Calculated properties

According to r2SCAN on HSE06 geometries, a pair made of a beryllium atom occupying a silicon lattice site and a vanadium atom occupying a silicon lattice site in 4H-silicon carbide (4H polytype, charge -2, spin 1/2, on the hexagonal site of Si and the quasi-cubic site of Si, about Cs symmetry, nucleus: Si with 4 C at 1.85 to 1.89 Å, 3.15 Å from the atom with the most spin, mean of 2 alike) (remark: the isotropic part lacks core polarization) has an isotropic ²⁹Si hyperfine coupling a of -23.1 MHz and an axial ²⁹Si hyperfine coupling b (A∥ = a + 2b) of -1.38 MHz.